HSE06 run on zinc-blende BP, P-site C, charge -1 (remark: from a small supercell, whose images affect the defect strongly) finished: on-site force constant of C (in any direction) = 22.1 eV/Å²
HSE06 run on AlAs, As-site C, charge -1 finished: on-site force constant of C (in any direction) = 15.2 eV/Å²
HSE06 run on zinc-blende BAs, B-site C, charge +1 finished: on-site force constant of C (in any direction) = 17.7 eV/Å²
HSE06 run on monoclinic Ga₂O₃, Ga-site C, tetrahedral Ga site, charge +1, C relaxed off the site finished: on-site force constant of C (softest direction) = 21.9 eV/Å², on-site force constant of C (intermediate direction) = 67.0 eV/Å², on-site force constant of C (stiffest direction) = 71.0 eV/Å²
r2SCAN run on GaAs, Ga-site C, charge +1 finished: on-site force constant of C (in any direction) = 10.4 eV/Å²